Within transition-state theory on ωB97M-V//r²SCAN+rVV10, the reaction [C5H9O2]* + Ru(tmm)(CO)3 → [C5H9O2]Ru(tmm)(CO)2* + CO (Ru(tmm)(CO)3 = tricarbonyl(trimethylenemethane)ruthenium) at a full inhibitor layer of pivalic acid (bound by tBuCOOH + OH* → C5H9O2* + H2O; 2.8 per nm²), less one molecule per cell, on amorphous SiO2 with 4.1 OH/nm² (supercell area 1.45 nm², p_gas = 10 Pa) (remark: not checked against measurements; an unconfirmed saddle; one patch of a glass that a learned potential made; the slab has a lower form; with estimated vibrations) is found to have a base-10 logarithm of the per-site net rate in s⁻¹ at 150 °C, assuming no competing reactions of -11.8, a base-10 logarithm of the per-site net rate in s⁻¹ at 250 °C, assuming no competing reactions of -9.7 and a base-10 logarithm of the per-site net rate in s⁻¹ at 350 °C, assuming no competing reactions of -8.3.